Calculated properties

Within rev-vdW-DF2, the reaction HfCpCl3* → HfCpCl2* + Cl* on Si-terminated HfSi(210) (axes b < c < a) is found to have a transition-state Hf–Cl bond length for the bond being broken of 3.20 Å, an absolute value of the transition-state imaginary frequency, frozen slab of 73 1/cm, a transition-state net Bader charge of the adsorbate of -0.81 e and a ZPE correction to the forward barrier of -0.03 eV. Within rev-vdW-DF2, the reaction Hf(NH2)Cp2Cl* → Hf(NH2)Cp2* + Cl* on Hf/N-terminated HfN(100) is found to have a transition-state Hf–Cl bond length for the bond being broken of 3.35 Å, an absolute value of the transition-state imaginary frequency, frozen slab of 57 1/cm, a transition-state net Bader charge of the adsorbate of -1.38 e and a ZPE correction to the forward barrier of -0.05 eV.